First-principles data

Calculations on LaYNi2C4 (Pmm2) (1 + 1 superlattice) with PET-OMat-S (machine-learned potential) yield an energy of formation of -0.34 eV/atom.
With DFT-r2SCAN, we obtain for orthorhombic ordered Ga0.75Al0.25Sb (Amm2, #38) an energy of formation of -0.23 eV/atom.
Calculations on rhombohedral ordered Sn0.5Ge0.5 (R-3m, #166) with DFT-PBEsol (remark: doubtful: it includes the strain energy of another functional's geometry) yield an energy of formation of 0.10 eV/atom.
With PET-MAD-S 1.6 (machine-learned potential), we obtain for rhombohedral Cs2CdPbF6 (R-3m, #166) (2/2 superlattice) an energy of formation of -2.74 eV/atom.
With DFT-PBE, we obtain for trigonal NbMoCr2Al2C2 (P3m1, #156) (2/2 superlattice) (remark: doubtful: it includes the strain energy of another functional's geometry) an energy of formation of -0.21 eV/atom.
Calculations on tetragonal yttrium niobate (YNbO4) (I-4m2, #119) with DFT-PBEsol (remark: doubtful: it includes the strain energy of another functional's geometry) yield an energy of formation of -3.11 eV/atom.
With DFT-PBEsol, we obtain for trigonal GaAlBiSb (P3m1, #156) (3/3 superlattice) an energy of formation of 0.01 eV/atom.
With DFT (LDA), we obtain for an atomically thin sheet of SnBiSbS4 an energy of formation of -0.44 eV/atom.
Calculations on monoclinic Pd2NiPtGe4 (Pm, #6) (2/2 superlattice) with MACE-MPA-0 (machine-learned potential) yield an energy of formation of -0.42 eV/atom.
With DFT-PBEsol, we obtain for cubic ordered Mo3Si0.5Ge0.5 (Pm-3, #200) (1/1 superlattice) (remark: doubtful: it includes the strain energy of another functional's geometry) an energy of formation of -0.29 eV/atom.
With PET-OMAD-S (machine-learned potential), we obtain for chalcopyrite CuGaSe2 (I-42d) an energy of formation of -0.45 eV/atom. Experimentally, CuGaSe2 (I-42d) has a formation enthalpy of -316.6 kJ/mol.
With PET-OMAD-S (machine-learned potential), we obtain for PdPb4 (Ccce) an energy of formation of -0.13 eV/atom.
With PET-OMAD-S (machine-learned potential), we obtain for A15 Nb3Ga (Pm-3n, #223) an energy of formation of -0.20 eV/atom.
Calculations on an atomically thin sheet of vanadium disulfide (VS2) with rSCAN (remark: doubtful: it includes the strain energy of another functional's geometry) yield an energy of formation of -1.04 eV/atom.
Calculations on monoclinic Ga2Al2As3Sb (C2, #5) with PBEsol+D3(BJ) (remark: doubtful: it includes the strain energy of another functional's geometry) yield an energy of formation of -0.23 eV/atom.
With SevenNet-0 (machine-learned potential), we obtain for hexagonal LiCuSb (P63mc, #186) (remark: doubtful: it relaxed to a cell whose proportions differ from the given one's by over 8%) an energy of formation of -0.31 eV/atom.
With PET-MAD-S 1.6 (machine-learned potential), we obtain for cubic barium chloride (Fm-3m, #225) an energy of formation of -2.98 eV/atom. Experimentally, BaCl2 (Pnma) has a formation enthalpy of -855 kJ/mol (298 K).
With DFT-PBEsol, we obtain for trigonal Ta2NbVC2 (P3m1, #156) (2/2 superlattice) (remark: doubtful: it includes the strain energy of another functional's geometry) an energy of formation of -0.57 eV/atom.
Calculations on tetragonal Pb2Sn2TeSSe2 (P4/mmm, #123) (3/3 superlattice) with DFT-PBEsol yield an energy of formation of -0.42 eV/atom.
Calculations on rhombohedral InGa2AlO6 (R3, #146) with DFT-PBEsol yield an energy of formation of -2.09 eV/atom.
Calculations on tetragonal CoNiTa4 (P4/mmm, #123) (1/1 superlattice) with DFT-PBEsol yield an energy of formation of 0.31 eV/atom.
Calculations on orthorhombic TiMo2RuN2 (Imm2, #44) with LAK (remark: doubtful: it includes the strain energy of another functional's geometry) yield an energy of formation of -0.48 eV/atom.
Calculations on RuCoZnGe (F-43m) with SevenNet-l3i5 (machine-learned potential) yield an energy of formation of -0.14 eV/atom.
With r2SCAN+rVV10, we obtain for HfZrTi2N4 (P2/m) (2 + 2 superlattice) (remark: doubtful: it includes the strain energy of another functional's geometry) an energy of formation of -2.03 eV/atom.